Calculated properties

| compound | space group | functional | remark | formation energy from the elements [eV atom⁻¹] |
|---|---|---|---|---|
| TaPbCSn | P3m1 | rev-vdW-DF2 | - | 1.07 |
| monoclinic GaB5P6 | Cm | r²SCAN | doubtful: it includes the strain energy of another functional's geometry | -0.34 |
| Ge5SnN8 | I-4 | r²SCAN | doubtful: it includes the strain energy of another functional's geometry | -0.03 |
| Mg3SeTe2 | C222 | r²SCAN | - | -1.07 |